Computed values

We ran HSE06+BSE on CoPS (space group Pmn2₁) and found that its median optical transition energy is 3.930 eV.
We ran r2SCAN meta-GGA on potassium sodium yttrium chloride (K₂NaYCl₆) (space group R-3) (ε_biax = +3% in the (0001) plane) and found that its median optical transition energy is 10.12 eV, its energy relative to the unstrained structure is 5.638 meV per atom and its mean in-plane stress (negative in compression) is 1.129 GPa.
When magnesium mercury sulfide (MgHg₂S₃) (space group Cc) is calculated with r2SCAN meta-GGA, the median optical transition energy is 5.030 eV.
We ran r2SCAN meta-GGA on K2SnSeTe (space group P21/m) and found that its median optical transition energy is 3.521 eV.
We ran DFT (PBEsol) on strontium bismuth oxide (SrBi₂O₆) (space group P-31m) (+2% uniaxial strain parallel to [11-20]) and found that its median optical transition energy is 6.678 eV, its energy relative to the unstrained structure is 2.119 meV per atom and its uniaxial stress (+ tensile, − compressive) is 2.251 GPa.
When Ge2TeS3 (space group C2) (+1% uniaxial strain along [010]) is calculated with r2SCAN meta-GGA, the median optical transition energy is 5.216 eV, the energy relative to the unstrained structure is 0.143 meV per atom and the uniaxial stress (+ tensile, − compressive) is 0.256 GPa.
When cesium aluminum fluoride (Cs₃AlF₆) (space group I4/mmm) is calculated with r2SCAN meta-GGA, the median optical transition energy is 14.31 eV.
When YAlO2S (space group P4mm) (-3.6% biaxial strain in the (001) plane) is calculated with TASK, the median optical transition energy is 9.856 eV.
We ran r2SCAN meta-GGA on AuGa₂PSe₂ (space group I-4m2) and found that its median optical transition energy is 3.891 eV.
We ran revTPSS on Y2Ga4ScAlN8 (space group Amm2) (-3% uniaxial strain along [001]) and found that its median optical transition energy is 5.796 eV.
When BiCl3 (space group Pmmn) is calculated with optPBE-vdW, the median optical transition energy is 5.160 eV.
We ran r2SCAN meta-GGA on Sn₃GeTe₄ (space group P2/c) (uniaxial [001] strain of +3%, laterally clamped) and found that its median optical transition energy is 1.626 eV, its energy relative to the unstrained structure is 6.185 meV per atom and its uniaxial stress (+ tensile, − compressive) is 2.133 GPa.
We ran HSE06+BSE on CsICl₆ (space group R-3) (-4.5% biaxial strain in (0001), no Poisson relaxation) and found that its median optical transition energy is 7.449 eV.
When SrCuSeF (space group P4/nmm) (ε_biax = +0.75% in the (001) plane) is calculated with MS2, the median optical transition energy is 5.709 eV.
When K2MgCl2I2 (space group I4/mmm) (at 0.5 GPa) is calculated with DFT (PBEsol), the median optical transition energy is 7.824 eV.
When Sc2VAsO8 (space group I-4) is calculated with r2SCAN meta-GGA, the median optical transition energy is 7.219 eV.
When Cs₅AuO₂Te (space group P4/mmm) (+0.75% uniaxial strain parallel to [001]) is calculated with revTPSS, the median optical transition energy is 5.712 eV.
We ran DFT (PBEsol) on LaHfSbO₆ (space group P312) (ε_biax = +1% in the (11-20) plane) and found that its median optical transition energy is 8.381 eV, its energy relative to the unstrained structure is 1.453 meV per atom and its mean in-plane stress (negative in compression) is 1.836 GPa.
We ran r2SCAN meta-GGA on lanthanum indium copper telluride (LaInCu₂Te₄) (space group P2/m) (with the lattice vectors of YInCu₂Te₄) and found that its median optical transition energy is 3.058 eV.
When lanthanum molybdenum oxide (La₂MoO₆) (space group I-42m) (at p = 3 GPa) is calculated with r2SCAN meta-GGA, the median optical transition energy is 8.313 eV.
We ran TASK on gallium hydride (Ga₅H₉) (space group I4mm) (at p = 1 GPa) and found that its median optical transition energy is 6.615 eV.
We ran r2SCAN meta-GGA on copper gallium aluminum telluride (CuGa₄AlTe₈) (space group P-42m) (-3% uniaxial strain parallel to [001]) and found that its median optical transition energy is 3.846 eV, its energy relative to the unstrained structure is 3.615 meV per atom and its uniaxial stress (+ tensile, − compressive) is -1.190 GPa.
When barium tin oxide (BaSnO₂) (space group Pmmn) is calculated with rev-vdW-DF2, the median optical transition energy is 5.206 eV.
We ran AK13 on indium tungsten nitride (InWN₃) (space group Pmc2₁) and found that its median optical transition energy is 4.250 eV.
When calcium tin sulfide (CaSn₂S₃) (space group P-3m1) (at p = 4.5 GPa) is calculated with r2SCAN meta-GGA, the median optical transition energy is 3.570 eV.
We ran DFT (PBEsol) on strontium magnesium chloride (Sr₂MgCl₆) (space group C2/m) and found that its median optical transition energy is 9.086 eV.
We ran DFT (PBEsol) on cubic spinel Ge₃N₄ and found that its median optical transition energy is 7.551 eV.
When BaMgNH (space group P6₃mc) is calculated with DFT (PBEsol), the median optical transition energy is 4.229 eV.
When BaCaNH (space group P63mc) is calculated with HLE17, the median optical transition energy is 4.942 eV.
We ran DFT (PBEsol) on KBaP (space group F-43m) and found that its median optical transition energy is 3.449 eV.
When lithium lutetium chloride (LiLuCl₄) (space group I4₁/a) is calculated with r2SCAN meta-GGA, the median optical transition energy is 9.618 eV.
We ran r2SCAN meta-GGA on In₃Al₂NSb₄ (space group C2) and found that its median optical transition energy is 3.071 eV.